Calculated properties

Calculations on the initial uptake of HfCl4 with no inhibitor on clean molybdenum (110) versus OH-terminated amorphous SiO2 (4.1 OH/nm²) (precursor at 10 Pa) with transition-state theory on rev-vdW-DF2//r2SCAN+rVV10 (no better than guessing on published processes) (remark: this method missed its lab check on sticking probabilities; first steps on ideal surfaces, not a film's selectivity; one patch of a glass that a learned potential made; the slab has a lower form; this approach missed its lab check on selectivity; uptake on Mo(110) may be too high) yield a log10(R_Mo(110)/R_SiO2) for uptake at 150 °C of 0.1, a log10(R_Mo(110)/R_SiO2) for uptake at 250 °C of 0.4 and a log10(R_Mo(110)/R_SiO2) for uptake at 350 °C of 1.0.